Simulation summary

crystal; space group; case; functional; remark; result
C segregated to the coincidence interface between Cu(111) and N-terminated wurtzite AlN(0001̄); -; one solute atom per 0.72 nm², with AlN strained -2.2% and -2.2% to fit a 13:9 surface-cell match at 13.9° rotation; DFT-PBEsol; "not checked against measurements; an idealized interface, with no sites tried inside the AlN"; lowest segregation energy, referenced to an interstitial site in bulk Cu (negative values favour segregation) -0.57 eV
gas-phase reaction Al(CH3CH(CH3)O)(C2H5)2 → Al(CH3CH(CH3)O)(C2H5)(CH2) + CH3; -; -; a collision-limit estimate on PBE0-D3(BJ) with Lindemann falloff; not checked against measurements; log10 of the upper limit to the rate constant in s⁻¹ at 300 °C in 100 Pa of N₂ -11.8
Ag in place of one Si atom 3.1 Å below the Si-terminated C54-TiSi2(111) surface; -; axes a < b < c; r2SCAN+rVV10 on rescaled rev-vdW-DF2 geometries; "the same calculation in rev-vdW-DF2 missed its lab check on pure metals; the clean surface is partly reconstructed"; "Ag_Si defect formation energy with chemical potentials from solid Ag and solid Si 1.80 eV; E_seg (vs. equivalent site 4.4 Å deep, negative when this site is preferred) -0.24 eV"
interstitial O near the interface of amorphous HfO2 on amorphous InGaZnO4; -; 1.8 Å into the amorphous HfO2 from interface 1, bonded to 3 Hf at charge +2, bonded to 1 Ga + 2 Hf + 1 In at charge -2; TASK; "one site in one model; the defect moves or rebonds away from this site; its depth differs with its charge; the same calculation in HSE06 missed its lab check"; 0/-2 trap level above the valence band edge of amorphous InGaZnO₄ 1.14 eV
diamond cubic silicon; #227; interstitial gold atom, charge 0, spin 1/2, about Td symmetry, nucleus: Si with 4 Si at 2.35 to 2.36 Å, 4.55 Å from the atom with the most spin, mean of 12 alike; hybrid DFT (HSE06); "this charge is never the stable one; probably depends on the cell's size"; "spin density integrated over the atom's Voronoi cell 0.011 electrons; p contribution to the site's PAW-sphere spin magnetisation 0.002 electrons"
bare bixbyite In2O3(111); -; etch step CF4(g) → CF3 (on 1 O) + F (on 2 In) (CF4 breaking its C-F bond), 1.78 nm² cell; HSE06-D3(BJ)//r2SCAN+rVV10; not checked against measurements; "forward barrier from the adsorbed state 2.36 eV; TS energy relative to isolated reactants 2.13 eV; activation energy of the reverse reaction 4.26 eV; ΔE‡_overall (maximum of E_j − E_i with state j after state i) 2.36 eV"
Si–N bond rupture upon H₃PO₄ attack on the silicon nitride model compound Si(NH₂)₃-NH₂ in aqueous media; -; 3 added explicit waters, c(etchant) = 1 mol/L, associative path instead of the lowest path located; ωB97M-V/C-PCM//B3LYP-D4; "this method missed its lab check; ωB97M-V's Si-N barriers are far below those from measured etch rates"; Gibbs free energy of activation ΔG‡ at 25 °C for the greatest climb from the reactants or any previously reached minimum 42.1 kJ/mol
bare (0001) face of ruthenium; -; "methoxo(methyl)bis(methylcyclopentadienyl)hafnium adsorbed on a full inhibitor layer of (dimethylamino)trimethylsilane (bound by SiMe3(NMe2) → SiC5H14N* + ½ H2; 1.9 per nm²), supercell area 1.57 nm², p_gas = 10 Pa"; transition-state theory on r2SCAN+rVV10; "not checked against measurements; with estimated vibrations"; log10 θ_eq of the intact molecule at 250 °C, neglecting reactions -9.2
bare W(110); -; ordered monolayer of the amine C4H11N (R-NH2 → RNH2*, R = butyl); optB88-vdW on rev-vdW-DF2 geometries; "not checked against measurements; a small difference, which magnifies errors"; "differential reaction energy per molecule from 3.54 to 4.04 molecules/nm² (negative = favorable) -0.9 eV; differential reaction energy per molecule from 4.04 to 4.72 molecules/nm² (negative = favorable) -1.3 eV"
hexagonal Zr₅Sn₃Se; #193; r2SCAN-relaxed structure; r2SCAN + Boltzmann transport with a constant relaxation time; "this method missed its lab check on Hall coefficients for a constant mean free path; the mean Hall coefficient's sign depends on the scattering that is assumed; so anisotropic that a polycrystal's value can lie far from the mean"; "ordinary R_H at 295 K (H ∥ a, low-field limit, negative if electron-like) 11.3 ×10⁻¹⁰ m³/C; weak-field ordinary Hall constant at 295 K for a c-axis field (positive if hole-like) -5.18 ×10⁻¹⁰ m³/C; direction-averaged initial slope dρ_H/dB of the ordinary Hall resistivity at 295 K (negative if electron-like) 5.79 ×10⁻¹⁰ m³/C"
amorphous SiO2 with 4.1 OH per nm²; -; "reaction O-[C4H12NSi]* + CoCp2 → O-Co(C5H5)* + [C4H12NSi]C5H5 (CoCp2 = bis(cyclopentadienyl)cobalt) at a full inhibitor layer of bis(dimethylamino)dimethylsilane (bound by SiMe2(NMe2)2 + H* → SiC4H12N* + C2H7N; 2.1 per nm²), 1.45 nm² cell, gas at 10 Pa"; transition-state theory on rev-vdW-DF2//r2SCAN+rVV10; "not checked against measurements; from a constrained structure, not a true saddle; its electronic state is in doubt; one patch of a glass that a learned potential made; the slab has a lower form; with estimated vibrations"; log10 of the first-order rate constant for reaction of the adsorbed species, in s⁻¹, at 250 °C -31.7
In-Ga-Zn oxide (amorphous, 10:1:1 metal atomic ratio); -; "O atom (bonded to 2 In and 1 Ga; 3.09 Å from the defect) at interstitial H (charge +1; as a hydroxyl; nearest metals In at 2.5 Å, In at 2.6 Å, In at 2.7 Å, In at 2.9 Å and In at 3.1 Å)"; LAK on r2SCAN geometries; "such values missed their lab check; a learned potential made the glass; includes a lasting rearrangement of the glass"; C_Q(¹⁷O) 2.71 MHz
hexagonal KHgAs; #194; r2SCAN-relaxed structure; hybrid DFT (HSE06); "without dispersion, so weakly bound layers or chains may lie too far apart; its Fermi surface is small, so slight doping could change this greatly; it has a gap, or nearly one, in some functional, so may be no metal"; "ρ₀λ product along a (constant mean free path approximation) 373 ×10⁻¹⁶ Ω m²; c-axis ρ₀λ figure of merit in the constant-mean-free-path approximation 7110 ×10⁻¹⁶ Ω m²; resistivity scaling figure of merit ρλ (constant-λ approximation, from orientation-averaged σ) 545 ×10⁻¹⁶ Ω m²"
zinc-blende Al₀.₆₇Sc₀.₃₃N co-doped with 4.17% Mg on the cation sublattice and 4.17% O on the anion sublattice; -; stress-free, Al₃₀Sc₁₆Mg₂N₄₆O₂ SQS supercell, one configuration; r2SCAN+rVV10; not checked against measurements; a lattice parameter 4.540 angstrom
β-silicon nitride; #176; interstitial titanium atom, most stable configuration of each charge state; hybrid DFT (HSE06); "the supercell may bias an open shell's anisotropy; not checked against measurements"; "ΔE^f (q = +1, E_F = E_v, hydrostatic, ΔV/V_0 = -1.5%) 68 meV; ΔE^f (q = +1, E_F = E_v, hydrostatic, ΔV/V_0 = +1.5%) -65 meV; E_form(ε_biax = -2%) − E_form(ε_biax = 0), (001) plane, q = +1, E_F = E_V 167 meV; E_form(ε_biax = +2%) − E_form(ε_biax = 0), (001) plane, q = +1, E_F = E_V -126 meV; ΔE_f (q = +1, E_F = E_VBM) at -1% strain under uniaxial stress along [100] 30 meV; ΔE_f (q = +1, E_F = E_VBM) at +1% strain under uniaxial stress along [100] -13 meV"
In-Ga-Zn oxide (amorphous, 2:1:1 metal atomic ratio); -; "O atom (neighbours Ga at 1.86 Å (which has 5 O), Zn at 1.87 Å (4 O), In at 2.05 Å (5 O); 2.51 Å from the defect) at an O vacancy (charge +2; the missing O was bonded to 2 In and 2 Zn; nearest metals Zn at 2.2 Å, Zn at 2.4 Å, In at 2.5 Å, In at 2.7 Å and Ga at 2.9 Å)"; r2SCAN with half a core hole; "such values missed their lab check; a learned potential made the glass; includes a lasting rearrangement of the glass"; "shift in the O K-edge absorption threshold with respect to the same atom without the defect 0.32 eV; shift in the center of gravity of the O K-edge absorption relative to the same atom without the defect 0.25 eV"
hydroxylated m-HfO₂(1̄11) (2.3 terminal OH and 2.3 μ-OH per nm²); -; band of the antisymmetric C-H stretch of CH2 bonded to C and Zn (one mode per cell) at the reacting site after the step O-H* + ZnEt2 → O-ZnEt* + C2H6, 1.3 nm² per periodic cell; rev-vdW-DF2; the product may have lower forms; average length of the bonds undergoing the stretching vibration 1.103 angstrom
wurtzite-structure AlN with 16.7% of its cation sites occupied by Ga; -; fully relaxed, one Al₄₀Ga₈N₄₈ SQS, uniform switching through the layered hexagonal (P6_3/mmc) structure; r2SCAN+rVV10; "this method missed its lab check; real films switch at far lower fields"; "intrinsic switching field from the maximum slope of the energy path, forward 36.4 MV/cm; ideal coercive field from the steepest point of the switching energy profile, backward 36.4 MV/cm"
Al5Mo; R-3c; 0.2 at.% excess Al; RPBE + dilute-defect thermodynamics; the same calculation in r2SCAN missed its lab check on diffusion in compounds; "Q_eff(V_Al, ⟂ c, 300 °C) = E_f + E_m 1.36 eV; apparent basal-plane diffusion activation energy at 300 °C, Al antisite–vacancy complex mechanism, formation plus migration 3.81 eV; apparent basal-plane diffusion activation energy at 300 °C, Mo antisite–vacancy complex mechanism, formation plus migration 5.40 eV; effective activation energy for Al interstitial-mediated diffusion in the basal plane at 300 °C (formation + migration) 4.40 eV"
rock salt GaN with Mg on 2.08% of the cation sites and O on 2.08% of the anion sites; -; stress-free, one quasi-random Ga47MgN47O cell; DFT (r2SCAN); the same calculation in r2SCAN+rVV10 missed its lab check; energy difference from the wurtzite phase, E − E_wurtzite 906.9 meV per formula unit
gas-phase ion-pair formation e⁻ + MoMe(CO)3 → Mo(CO)3⁺ + CH3⁻ + e⁻; -; -; r2SCAN-D4//ωB97X-D3(BJ); not checked against measurements; thermodynamic threshold energy at 0 K 9.96 eV
beryllium–oxygen neutral-atom pair in isolation; -; energies in the center-of-mass system, collision at zero impact parameter, lowest state found; scalar-relativistic MP2; "not checked against measurements; less sure, as one determinant describes the pair poorly"; apsis of the collision at 3000 eV 0.0913 angstrom
the gas-phase dissociative electron attachment e⁻ + RuHCl3 → RuHCl2⁻ + Cl; -; -; r2SCAN-D4//ωB97X-D3(BJ); "not checked against measurements; a ground state's spin is unsure"; thermodynamic threshold energy at 0 K 0.32 eV
cubic indium phosphide; #216; substitutional lithium impurity at the indium site, in the q = -2 charge state; r2SCAN + T-matrix; "not checked against measurements; the defect's scattering is probably a little low; a weak resonance can come from the cell's size; the change in the bonds probably reaches beyond the atoms calculated"; phonon frequency at the scattering resonance 3.0 THz
In-Ga-Zn oxide (amorphous, 1:1:4 metal atomic ratio); -; Zn atom (bonded to 4 O at 1.93 to 2.03 Å), melt-quench model no. 4, without defects; HSE06 on r2SCAN geometries; "such values missed their lab check; a learned potential made the glass"; C_Q(⁶⁷Zn) -13.6 MHz
polar orthorhombic (Pca2_1) HfO₂, Y on 3.12% of cation sites, Sc on 3.12% of cation sites, compensating O vacancies on 1.56% of O sites; -; stress-free, Hf₃₀YScO₆₃ SQS supercell, one configuration; hybrid DFT (HSE06); not checked against measurements; calculated E_gap (counting any defect levels) 5.16 eV
Ga dangling bond back-bonded to three N atoms near the interface of Si₃N₄ on the polar faces of GaN; -; 0.6 Å from the Si₃N₄/Ga-face GaN(0001) interface (interface 1), on the GaN side; TASK; "one site in one model; the same calculation in HSE06 failed its lab check on Si and SiC"; "thermodynamic charge transition level ε(+1/0) referenced to the GaN valence band maximum 2.06 eV; thermodynamic charge transition level ε(0/-1) referenced to the GaN valence band maximum 2.82 eV"
monoclinic InAl₇N₈; #8; interstitial cobalt atom, ordered structure, atoms exchanged with the bulk elements; r2SCAN with HSE06 band edges; "a lower state may be missing; not checked against measurements"; "E_form (E_F at midgap) 4.15 eV; equilibrium charge state for a mid-gap Fermi level 1 e"
fluorine-on-oxygen substitutional defect in InGaZnO₄ (amorphous, 3 K/ps cooling); -; charge +1, as a fluoride ion, with F bonded to Zn at 2.01 Å, Zn at 2.11 Å, In at 2.38 Å; DFT (r2SCAN); a learned potential made the glass; "highest harmonic wavenumber of the defect with the host atoms frozen 347 cm⁻¹; net Bader charge of that fluorine atom -0.80 e"
cubic ruthenium aluminide (RuAl); #221; free-standing (110) slab, 0.21 nm thick,, 1 ML, T = 300 K, I ∥ [001]; RPBE on rescaled r2SCAN geometries; not checked against measurements; "ballistic conductance per unit width at E − E_F = -0.2 eV 4.09 G₀/nm; ballistic conductance per unit width at E − E_F = -0.1 eV 3.68 G₀/nm; ballistic conductance per unit width at E − E_F = +0.1 eV 3.43 G₀/nm; ballistic conductance per unit width at E − E_F = +0.2 eV 3.24 G₀/nm"
amorphous In-Ga-Zn oxide (In:Ga:Zn = 1:4:1); -; "Zn atom (bonded to 4 O; 3.51 Å from the defect) at interstitial H (charge -1; as H on metal; nearest metals Ga at 1.6 Å, Ga at 2.5 Å, In at 2.7 Å, Ga at 2.9 Å and Ga at 3.4 Å)"; HSE06 on r2SCAN geometries; "such values missed their lab check; a learned potential made the glass; usually not the lowest form at this charge"; C_Q(⁶⁷Zn) -27.2 MHz
gaseous ZrF4(SMe2)⁻; -; doublet, in loosely held pieces, anion of: (dimethyl sulfide)tetrafluorozirconium; ωB97X-D3(BJ); -; "d_min(Zr–F) 1.939 angstrom; Zr–S interatomic distance 2.552 angstrom"